Within r2SCAN+U, KCeMnWO6 (R3m) is found to have an energy of formation of -2.60 eV per atom. Au8ZnAl2 (P-1, No. 2) was studied in r2SCAN, where its energy of formation equals -0.23 eV per atom. Zr4CoCu3 (Pmm2, No. 25) was studied in r2SCAN, where its energy of formation equals -0.17 eV per atom. Within r2SCAN, BaPa2O6 (P-3m1, No. 164) is found to have an energy of formation of -3.79 eV per atom. HfMnSb (Pnma, No. 62) was studied in r2SCAN, where its energy of formation equals -0.37 eV per atom. Within r2SCAN, PdIn2Ga3 (P63/mmc, No. 194) is found to have an energy of formation of -0.10 eV per atom. Within r2SCAN, K2CuH3 (Cmce, No. 64) is found to have an energy of formation of -0.22 eV per atom. KYCdBr6 (P-31c, No. 163) was studied in r2SCAN+rVV10, where its energy of formation equals -1.73 eV per atom. C13H10IN3O7 (P-1, No. 2) was studied in r2SCAN+rVV10, where its energy of formation equals -0.24 eV per atom. Within r2SCAN, Hf4Nb2C3S3 (C2/c, No. 15) is found to have an energy of formation of -1.31 eV per atom. lithium nickel borate (P-1, No. 2) was studied in r2SCAN+U, where its energy of formation equals -2.12 eV per atom. SrYCuS3 (P21/m) was studied in r2SCAN, where its energy of formation equals -1.93 eV per atom. Sc2PtAu (Amm2, No. 38) was studied in r2SCAN, where its energy of formation equals -1.07 eV per atom. Within r2SCAN, LaIrAsF (P4/nmm) is found to have an energy of formation of -2.13 eV per atom. Ba2GdCu5S6 (C2/m) was studied in r2SCAN, where its energy of formation equals -1.29 eV per atom. CaLa2Mn3O9 (P-3c1, No. 165) was studied in r2SCAN+U, where its energy of formation equals -2.88 eV per atom. ZrCuGe2 (P4/nmm) was studied in r2SCAN, where its energy of formation equals -0.51 eV per atom. Within r2SCAN, Ti3TaW (C2/m, No. 12) is found to have an energy of formation of 0.02 eV per atom. Nb3Mn8Al (Cm, No. 8) was studied in r2SCAN, where its energy of formation equals -0.08 eV per atom. NbCrMn4 (F-43m, No. 216) was studied in r2SCAN, where its energy of formation equals 0.13 eV per atom. Within r2SCAN, Sm5As2O10Cl (C2/m, No. 12) is found to have an energy of formation of -3.10 eV per atom. C15H11Cl2NOS (P-1, No. 2) was studied in r2SCAN+rVV10, where its energy of formation equals -0.09 eV per atom. Within r2SCAN, Sr4MgZn3 (Pmm2, No. 25) is found to have an energy of formation of -0.13 eV per atom. ZrSiAs2 (Pm, No. 6) was studied in r2SCAN, where its energy of formation equals -0.71 eV per atom. Ca2Ag3Ge2 (C2/m, No. 12) was studied in r2SCAN, where its energy of formation equals -0.35 eV per atom. Within r2SCAN, Ti2VSe4 (Cm, No. 8) is found to have an energy of formation of -1.26 eV per atom. Tl3Dy2SbTe6 (C2/m, No. 12) was studied in r2SCAN+rVV10, where its energy of formation equals -0.90 eV per atom. Li2CaNiF6 (R3, No. 146) was studied in r2SCAN+U, where its energy of formation equals -3.19 eV per atom. Within r2SCAN, Fr2TlGdF6 (Fm-3m, No. 225) is found to have an energy of formation of -3.27 eV per atom. Gd3ZnO (Pm-3m, No. 221) was studied in r2SCAN, where its energy of formation equals -1.31 eV per atom. Within r2SCAN+rVV10, Ac3RhSe2 (Immm, No. 71) is found to have an energy of formation of -1.67 eV per atom. Within r2SCAN+rVV10, Cs5SrBr6 (C2/m, No. 12) is found to have an energy of formation of -1.94 eV per atom.